GaSe (gallium(II) selenide), 2D slab; DFT (PBE); computed energy band gap: 1.80 eV
WZ aluminum arsenide, biaxially strained by +3% in the (0001) plane, cell otherwise fixed; GW (G0W0 from PBE); computed energy band gap: 1.90 eV; vs measured: unstrained AlAs (F-43m): band gap = 2.15 eV (300 K)
CdZn2O3 (Cm), +1.5% shear strain between [100] and [010]; PBE0@PBE; computed energy band gap: 2.52 eV
rock-salt lead(II) selenide; DFT (PBE); computed energy band gap: 0.44 eV; vs measured: band gap = 0.27 eV (halite)
ZnCdMgSe₃ (P3m1); AM05; computed energy band gap: 1.02 eV
V₂CsP₂ (I4/mmm), lattice fixed to that of CsMn₂P₂; DFT (PBE); computed energy band gap: 0.00 eV
BiP (bismuth phosphide) (P6₃mc); DFT (r2SCAN); computed energy band gap: 0.17 eV
2H-CuGaO2 (P63/mmc); GW (G0W0 from PBE); computed energy band gap: 1.90 eV; vs measured: CuGaO2 (delafossite): optical gap = 3.6 eV (direct absorption edge)